Calculated properties

crystal	system	functional	remark	result
an isolated pair of neutral Y and Hf atoms	lowest electronic state found, relative to the separate atoms	scalar-relativistic CCSD(T)	not checked against measurements	interaction energy ΔE_int at 0.4 Å 6507.3 eV; interaction energy ΔE_int at 0.45 Å 4587.5 eV; interaction energy ΔE_int at 0.5 Å 3265.3 eV; interaction energy ΔE_int at 0.6 Å 1700.5 eV; interaction energy ΔE_int at 0.7 Å 960.5 eV; interaction energy ΔE_int at 0.8 Å 575.4 eV
W + Re system (two neutral atoms in free space)	lowest state found, referenced to the free atoms	scalar-relativistic r²SCAN	not checked against measurements	interaction energy ΔE_int at 0.45 Å 7329.6 eV; interaction energy ΔE_int at 0.5 Å 5150.5 eV; interaction energy ΔE_int at 0.6 Å 2599.3 eV; interaction energy ΔE_int at 0.7 Å 1402.4 eV; interaction energy ΔE_int at 0.8 Å 791.1 eV; interaction energy ΔE_int at 0.9 Å 457.5 eV